InSb3STe5 (space group Cm) by r2SCAN-L => effective mass of electrons 0.25 m₀
Ca2SrF6 (space group P-31m) by DFT (PBEsol) => effective mass of electrons 0.57 m₀
PbZnSe2 (space group P63mc) by OFR2 => effective mass of electrons 1.14 m₀
Li3PSe4 (space group P-43m) by revTPSS => effective mass of electrons 0.76 m₀